Q: What does hybrid DFT (HSE06) give for C22H26Br2CuN2O4 [P-1]?
A: The computed Eg (direct) is 3.21 eV.

Q: What does DFT (r2SCAN) give for CoNiIr [C2/m]?
A: The density of states at the Fermi energy including spin-orbit interaction is 1.03 per eV per atom and the cohesive energy with SOC is 5.16 eV/atom.